First-principles data

[DFT (PBEsol)] N₃NbTa₂ (Pmm2), +3% uniaxial strain along [010]: density of states within about 0.4 eV of the Fermi level = 0.123 states/eV per atom, energy relative to the unstrained cell = 13.03 meV/atom, uniaxial stress, positive in tension = 12.52 GPa
[r2SCAN meta-GGA] BaVS3 (P63/mmc): magnetic moment = 0.18 μB per atom